DFT results

With TASK, we obtain for Cd3MgSe4 [I-42m] a calculated bandgap energy of 2.60 eV.